First-principles data

Task: estimate the GGA-PBEsol result for PdPbCl6 (space group R-3m).
Answer: ΔHf -0.71 eV/atom

Task: estimate the MS-B86bl result for trigonal GaAl3As2P2 (space group No. 156).
Answer: ΔHf -0.54 eV/atom

Q: What does r2SCAN+SOC give for hexagonal Ta2NbN3 (space group No. 194)?
A: The ΔHf is -1.09 eV/atom.

Task: estimate the r2SCAN+D3(BJ) result for monoclinic Ga2Sb2Te5Se (space group No. 8).
Answer: ΔHf -0.26 eV/atom

Q: What does SevenNet-l3i5 (machine-learned potential) give for rhombohedral CaCoPH (space group No. 166)?
A: The ΔHf is -0.66 eV/atom.

Task: estimate the r²SCAN result for tetragonal Ni4PtAl5 (space group No. 123).
Answer: ΔHf -0.73 eV/atom

Task: estimate the HSE result for CdHg2MgS4 (space group Cm).
Answer: ΔHf -0.71 eV/atom

Q: What does MS2 give for RbLiS (space group P-6m2)?
A: The ΔHf is -1.25 eV/atom.

Q: What does rev-vdW-DF2 give for tetragonal TaRu2Si (space group No. 123) (remark: doubtful: it includes the strain energy of another functional's geometry)?
A: The ΔHf is -0.46 eV/atom.

Task: estimate the GGA-PBEsol result for monoclinic Ba4Tl3InSb4 (space group No. 8).
Answer: ΔHf -0.68 eV/atom

Task: estimate the HSE result for rhombohedral Ba4N2HCl (space group No. 166).
Answer: ΔHf -0.96 eV/atom

Q: What does r²SCAN give for orthorhombic CsVTe3 (space group No. 20)?
A: The ΔHf is -0.69 eV/atom.